Within HSE06, Cu2TiSTe2 [#12] (in the unit cell of Cu2ZrSTe2) is found to have a calculated electronic band gap of 0.68 eV.
SrMg2N2 [#164] was studied in HSE06+BSE, where its index of refraction at 589 nm (excitons included) equals 2.723.
Within HSE06, BaZn3Al4 [P4/mmm] is found to have a formation enthalpy of -0.15 eV atom⁻¹.
Within HSE03, V2PdSi2 [#71] is found to have a mean atomic volume of 13.5 Å³/atom.